Computed values

Y2AgAu2 in I4/mmm by r²SCAN => magnetic moment per atom 0.00 μB/atom
intermetallic KMg2In4 in Cmmm by PBE => magnetic moment per atom 0.00 μB/atom